Simulation summary

crystal; system; functional; remark; result
V_O+N near the SiO2-on-Si(001) interface (model 3); d_int = 0.3 Å (in Si, from interface #1); r2SCAN meta-GGA; "one site in one model; includes a wider rearrangement of the stack; its depth differs with its charge; not checked against measurements"; energy gained on binding a free nitrogen atom when the Fermi level lies at the valence band maximum of silicon 6.08 eV
oxygen-vacancy–nitrogen complex near the interface of an amorphous Al2O3 film on amorphous In3GaZn2O8; in the amorphous In3GaZn2O8, 6.7 Å away from interface 2; HSE06 hybrid DFT; "one site in one model; the defect moves or rebonds away from this site; a lower structure may be missing; includes a wider rearrangement of the stack; an unsure charge correction; its depth differs with its charge; not checked against measurements"; energy released on binding a free N atom, with the Fermi level at the valence-band maximum of amorphous In3GaZn2O8 5.35 eV
a regular Si-Si bond with added N near the interface of Si4O5N2 on Si(001); 0.1 Å into the amorphous Si4O5N2 from interface 2; HSE06 hybrid DFT; "one site in one model; a lower state of another sort isn't counted; the defect moves or rebonds away from this site; not checked against measurements"; "energy gained on binding a free nitrogen atom when the Fermi level lies at the valence band maximum of silicon 5.95 eV; binding energy E_b with respect to a free N atom (E_F at the Si CBM, E_b > 0 if bound) 6.20 eV"
an O vacancy with added N near the interface of amorphous HfO2 on amorphous In3GaZn2O8; 2.9 Å into the amorphous In3GaZn2O8 from interface 1; HSE06 hybrid DFT; "one site in one model; includes a wider rearrangement of the stack; a lower structure may be missing; the passivant doesn't stay bonded at the defect; its depth differs with its charge; not checked against measurements"; energy released on binding a free N atom, with the Fermi level at the valence-band maximum of amorphous In3GaZn2O8 5.22 eV
an O vacancy with added N near the interface of amorphous HfO2 on amorphous SiO2; 0.3 Å into the amorphous HfO2 from interface 1; HSE06 hybrid DFT; "one site in one model; not checked against measurements"; "E_bind of N (isolated-atom reference, positive = stable against loss of the atom), same charge +1 with and without the atom 4.19 eV; E_bind of N (isolated-atom reference, positive = stable against loss of the atom), same charge 0 with and without the atom 4.85 eV; nitrogen binding energy (positive when bound, relative to the free atom) for E_F at the bottom of the conduction band of amorphous HfO2 8.83 eV"
an O vacancy with added N near the interface of amorphous HfO2 on monolayer WS2; 1.1 Å into the amorphous HfO2 from interface 1; r2SCAN+rVV10; "one site in one model; not checked against measurements"; E_bind of N (isolated-atom reference, positive = stable against loss of the atom), same charge +1 with and without the atom 4.92 eV
V_O–N pair near the HfO2/GaN(0001) heterointerface; a-HfO2/GaN(0001) Ga-face, interface 1, 0.8 Å into the a-HfO2; HSE06 hybrid DFT; "one site in one model; includes a wider rearrangement of the stack; not checked against measurements"; "E_bind of N (isolated-atom reference, positive = stable against loss of the atom), same charge +1 with and without the atom 4.33 eV; E_bind of N (isolated-atom reference, positive = stable against loss of the atom), same charge 0 with and without the atom 4.95 eV; E_b vs. free N atom (E_F = E_c of GaN, > 0 if bound) 7.12 eV"
oxygen-vacancy–nitrogen complex near the interface of a-Al2O3-capped β-Ga2O3(-201); in the amorphous Al2O3, 0.7 Å away from interface 2; HSE06 hybrid DFT; "one site in one model; not checked against measurements"; "E_bind of N (isolated-atom reference, positive = stable against loss of the atom), same charge +1 with and without the atom 3.50 eV; E_bind of N (isolated-atom reference, positive = stable against loss of the atom), same charge 0 with and without the atom 5.13 eV; binding energy (positive if bound) relative to a free N atom (Fermi level at the CBM of β-Ga2O3) 7.01 eV"
an O vacancy with added N near the interface of Al2O3 on GaN(0001); 0.8 Å into the amorphous Al2O3 from interface 1, the Ga face, (0001), of GaN against Al2O3; r2SCAN meta-GGA; "one site in one model; not checked against measurements"; "E_bind of N (isolated-atom reference, positive = stable against loss of the atom), same charge +1 with and without the atom 4.16 eV; E_bind of N (isolated-atom reference, positive = stable against loss of the atom), same charge 0 with and without the atom 5.22 eV; E_b vs. free N atom (E_F = E_c of GaN, > 0 if bound) 6.80 eV"